{"formula": "self-localized holes in the peroxide configuration (q = +2) in an amorphous Ga-Zn-O network with 5 Ga to every 1 Zn", "case": "in a few-Å radius around an O site at the VB edge (original nearest neighbors Ga 1.83 Å, Ga 1.84 Å, Zn 2.01 Å), E_F at the CB edge, perfect film as reference", "xc": "hybrid DFT (HSE06)", "remark": "a learned potential made the glass; not checked against measurements, and a related check on crystals missed; one site in one model", "formation energy of the defect in the +2 charge state [eV]": 5.31}
{"formula": "AlH2Cp adsorbed on Al-terminated RuAl(100)", "xc": "optB88-vdW//rev-vdW-DF2", "remark": "the same calculation in rev-vdW-DF2 missed its lab check", "formation energy (against AlH2Cp(g)) [eV]": -2.50, "formation energy with Al(s), CH4(g) and H2(g) as reference states [eV]": 3.90}